First-principles data

With r²SCAN, we obtain for YPtGe (No. 187) a density of states at the Fermi level of 0.48 per eV per atom.
With r²SCAN, we obtain for Ca3Ga4Ge6 (No. 12) a density of states at the Fermi level of 0.080 per eV per atom.
Calculations on Nb2IrGa3 (No. 194) with r²SCAN yield a density of states at the Fermi level of 0.40 per eV per atom.
With r²SCAN, we obtain for Ir2Te3 (No. 167) a density of states at the Fermi level of 0.053 per eV per atom.
With r²SCAN, we obtain for Tb6Mn23 (Fm-3m) a density of states at the Fermi level of 0.44 per eV per atom.
Calculations on ScZnGe (No. 62) with r²SCAN yield a density of states at the Fermi level of 0.60 per eV per atom.
With r²SCAN, we obtain for Ti4SiN3 (P63/mmc) a density of states at the Fermi level of 0.45 per eV per atom.
Calculations on La2Mg4NiRu (No. 38) with r²SCAN yield a density of states at the Fermi level of 0.63 per eV per atom.
With r²SCAN, we obtain for PuNi4Cd (No. 216) a density of states at the Fermi level of 0.89 per eV per atom.
With r²SCAN, we obtain for ScHfPtCu (No. 216) a density of states at the Fermi level of 0.65 per eV per atom.
Calculations on Cs3Ag2HgF9 (P-3m1) with r²SCAN yield a density of states at the Fermi level of 0.081 per eV per atom.
With r²SCAN, we obtain for Rb7Au4H (No. 12) a density of states at the Fermi level of 0.51 per eV per atom.
With r²SCAN, we obtain for YMgInSn (No. 47) a density of states at the Fermi level of 0.43 per eV per atom.
With r²SCAN, we obtain for SrPtAl3 (No. 62) a density of states at the Fermi level of 0.33 per eV per atom.
With r²SCAN, we obtain for Sc2GaAl2 (No. 38) a density of states at the Fermi level of 0.54 per eV per atom.
With r²SCAN, we obtain for Th5Sn4 (P63/mcm) a density of states at the Fermi level of 0.67 per eV per atom.
With r²SCAN, we obtain for Sr2EuTl3 (No. 123) a density of states at the Fermi level of 0.58 per eV per atom.
Calculations on Fe2CuGe2 (No. 51) with r²SCAN yield a density of states at the Fermi level of 0.28 per eV per atom.
Calculations on SrNiRhAl5 (No. 44) with r²SCAN yield a density of states at the Fermi level of 0.39 per eV per atom.
Calculations on Au4Zn3Al (No. 139) with r²SCAN yield a density of states at the Fermi level of 0.21 per eV per atom.
With r²SCAN, we obtain for Ba3InSn2O9 (No. 164) a density of states at the Fermi level of 0.44 per eV per atom.
Calculations on MgZr2Al3 (No. 166) with r²SCAN yield a density of states at the Fermi level of 0.46 per eV per atom.
With r²SCAN, we obtain for Ba2Au6GaGe (No. 71) a density of states at the Fermi level of 0.29 per eV per atom.
With r²SCAN, we obtain for SrAu2Ga2Sn (No. 164) a density of states at the Fermi level of 0.37 per eV per atom.
With r²SCAN+U+rVV10, we obtain for CoRh2F11 (No. 45) a density of states at the Fermi level of 0.57 per eV per atom.
Calculations on Hf5Ru6Sn (Immm) with r²SCAN yield a density of states at the Fermi level of 0.076 per eV per atom.
Calculations on Sr4InBi8 (Pmm2) with r²SCAN+rVV10 yield a density of states at the Fermi level of 0.33 per eV per atom.
With r²SCAN, we obtain for Rh7Bi (No. 225) a density of states at the Fermi level of 1.06 per eV per atom.
Calculations on Y3RhIr2ZnSn2 (No. 38) with r²SCAN yield a density of states at the Fermi level of 0.57 per eV per atom.
With r²SCAN, we obtain for YW2Fe10 (No. 71) a density of states at the Fermi level of 0.51 per eV per atom.
Calculations on Ti3V3Ir2 (No. 155) with r²SCAN yield a density of states at the Fermi level of 0.75 per eV per atom.
With r²SCAN, we obtain for Ba2MgAg7 (No. 115) a density of states at the Fermi level of 0.42 per eV per atom.